At the CHGNet 0.3.0 (machine-learned potential) level, Y5LiIn4 [P4/mmm] (at 2 GPa) (remark: doubtful: it relaxed to a cell whose proportions differ from the given one's by over 8%) shows a volume per atom of 25.5 Å³/atom.
According to DFT-HSE06, monoclinic MnFePt3Ni3 [C2/m, monoclinic] has a ΔHf of -0.53 eV atom⁻¹.
At the OFR2 level, tetragonal Rh2ZnAuBi8 [I4/mmm, tetragonal] shows a N(E) within ~0.4 eV of EF of 0.346 states/eV per atom.
According to GW (G0W0@r2SCAN), Cs2H2Te [C2/c] has a calculated lowest direct bandgap of 4.529 eV.
At the PET-OMat-S (machine-learned potential) level, monoclinic Ag2InBi2 [P21/m, monoclinic] (remark: without LO-TO splitting) shows a highest-frequency Γ mode without LO–TO splitting of 122 cm^-1.
At the DFT-r2SCAN level, rhombohedral Al3IrO [R-3c, rhombohedral] shows a mass per unit volume of 7.577 g/cm3, an average nearest-neighbour interatomic distance of 2.139 Å, a length of lattice vector a of 5.886 Å, a c of 12.67 Å and a ⟨d⟩ from the Al site to its 2 NNs of 2.055 Å.
At the DFT-PBEsol level, Co2Ni3Pt3Al4 [Pm] (at 15 GPa) shows a net magnetization of 0.11 μ_B/atom.
According to DFT-r2SCAN, tetragonal LaAu6Si2 [P4/mmm, tetragonal] (biaxially strained by -1.6% in the (001) plane) has a calculated Eg of 0.00 eV.
According to DFT-PBEsol, monoclinic Pd3Pt3Ge8 [Pm, monoclinic] (Pm configuration, 50% heteroatomic pairs) has a N(E) within ~0.4 eV of EF of 0.349 states/eV per atom and a total energy minus that of the P2/m configuration in which 100% of pairs are unlike of 1.539 meV per atom.
At the PET-OMat-S (machine-learned potential) level, triclinic Fe3As2O8 [P-1, triclinic] (biaxially strained by +2% in the (001) plane) shows a ΔE vs. the undeformed cell of 3.376 meV per atom and an average in-plane stress (tensile positive) of 2.121 GPa.
At the DFT-HSE06 level, monoclinic Cs2SiS3 [C2/m, monoclinic] (+2% [100] uniaxial strain) shows a volume per atom of 34.8 Å³/atom.
At the r2SCAN0 level, orthorhombic Zn2OCl2 [Fddd, orthorhombic] (+1.5% axial strain along [001] at fixed cross-section) shows a calculated lowest direct bandgap of 4.993 eV.